Simulation summary

Task: estimate the DFT-r2SCAN result for a neutral Ti vacancy in TiO (Pm-3m) (Ti-rich).
Answer: formation energy E_f 2.84 eV